First-principles data

Formula; Symmetry; System; Method; Result
La2Mn3ZnGe4; P-4m2, No. 115; -; r²SCAN; magnetic moment 0.00 μB/atom
Ca4Nb6O19; I23, No. 197; -; r2SCAN+rVV10; magnetic moment 0.00 μB/atom
D019 Ti3In; P63/mmc; (20-21) surface; r²SCAN; surface energy σ 1.84 J/m²
Sc3TeS; P21/m, No. 11; -; r²SCAN; ΔH_f -1.31 eV/atom
Mo5Sb4; I4/m, No. 87; -; r2SCAN+rVV10; "density 9.12 g/cm^3; E_compound − E_competing phases 58 meV atom⁻¹; E_coh per atom 4.53 eV/atom; total DOS at the Fermi energy 0.56 per eV per atom"
PdAu; R-3m, No. 166; (10-11)-oriented surface; r2SCAN+rVV10; surface energy σ 1.86 J/m²
beta-gallia; -; -; G₀W₀@r2SCAN; theoretical difference between the direct and fundamental G0W0 band gaps without excitonic effects 0.09 eV
Gd5Bi3; P63/mcm, No. 193; -; r2SCAN+rVV10; ΔH_f -0.91 eV/atom
Co16SnSi15; Fm-3m, No. 225; (1 1 1)-oriented surface; r²SCAN; surface energy σ 1.11 J/m²
perovskite InCrO3; -; -; r2SCAN+U+rVV10; bulk modulus B 218 GPa
Ti4SnSb; I4mm, No. 107; -; r²SCAN; "largest local moment 0.68 μ_B; J_s 0.00 T; abs(P(E_F)) 0.00 %; ferromagnetic stabilization energy relative to the lowest competing magnetic order -5 meV per magnetic atom"
La3Pd3Zn8; Immm, No. 71; -; GGA-PBEsol; "density 8.08 g/cm^3; E_compound − E_competing phases 31 meV atom⁻¹; total DOS at the Fermi energy 0.59 per eV per atom"
Zr2CuAs; P21/m, No. 11; -; r²SCAN; ΔH_f -0.81 eV/atom
MgZnSn; F-43m, No. 216; -; r²SCAN; ΔH_f -0.13 eV/atom
Tb2Ni2Al; Cmmm, No. 65; -; r²SCAN; "density 8.00 g/cm^3; E_compound − E_competing phases 46 meV atom⁻¹; total DOS at the Fermi energy 0.54 per eV per atom"
Gd12Nb3SbO28; C2/m, No. 12; -; HSE06; theoretical energy band gap 4.33 eV